Calculated properties

Task: estimate the WC result for ZrTe [P-6m2] (+0.75% strain applied along the [11-20] axis) (remark: without LO-TO splitting).
Answer: top zone-centre optical mode 203 cm^-1

Q: What does r2SCAN give for baddeleyite-type NbNO [P21/c] (+0.5% biaxial strain in the (010) plane) (remark: without LO-TO splitting)?
A: The top zone-centre optical mode is 807 cm^-1.